According to PBEsol on r²SCAN+rVV10 geometries, a Wulff-shaped particle of θ (C2/m) Al2O3 (with water at a chemical potential of -1.5 eV from a free molecule's energy at 0 K, from bulk and surface energies alone) (remark: the same calculation in r2SCAN+rVV10 missed its lab check) has an equivalent sphere diameter below which it is more stable than the α (corundum, R-3c) phase (at that phase's density) of 2.1 nm.